When a Ca2 Se1 Te1(10-13) slab (space group #194) is calculated with r2SCAN+rVV10, the γ_surf is 0.77 J/m².
We ran r²SCAN on the (331) surface of half-Heusler YAuSn (space group F-43m) (remark: may be polar) and found that its γ_surf is 1.39 J/m².
When a Ba2 Cs2 P4 Zn3(10-10) slab (space group #164) is calculated with r²SCAN, the γ_surf is 0.43 J/m².
We ran r²SCAN on a N2 Nb1 Ta1(11-20) slab (space group #174) and found that its γ_surf is 2.88 J/m².
When a Bi1 Ni1 Pd2 Te3(0001) slab (space group #156) (ISPIN = 1) is calculated with GGA-PBEsol, the γ_surf is 0.23 J/m².
When the (31-1) surface of MnCoC (space group P21/c) is calculated with r²SCAN, the γ_surf is 1.98 J/m².
When an Ag3 Pt1(213) slab (space group #139) is calculated with r²SCAN, the γ_surf is 1.21 J/m².
We ran r²SCAN on a C2 Eu1 N2 Zr3(01-15) slab (space group #166) and found that its γ_surf is 1.81 J/m².
When a Mg1 Pt3(02-21) slab (space group #166) is calculated with r2SCAN+rVV10, the γ_surf is 1.51 J/m².
We ran r²SCAN on the (100) surface of MgHg3Se4 (space group P-43m) and found that its γ_surf is 0.16 J/m².
We ran r²SCAN on a Br1 I3 Ta1(40-3) slab (space group #12) and found that its γ_surf is 0.04 J/m².
When a Li2 Mg1 Se4 Sn1(001) slab (space group #121) is calculated with r2SCAN+rVV10 (remark: may be polar), the γ_surf is 1.05 J/m².
When a La2 Ru1(011) slab (space group #62) is calculated with r²SCAN, the γ_surf is 0.79 J/m².
We ran r2SCAN+rVV10 on the (010) surface of SnTe (space group Ama2) and found that its γ_surf is 0.24 J/m².
We ran r²SCAN on the (001) surface of Al2SiO5 (space group C2/c) and found that its γ_surf is 1.56 J/m².
We ran r²SCAN on the (0001) surface of Ta2InC (space group P63/mmc) and found that its γ_surf is 1.90 J/m².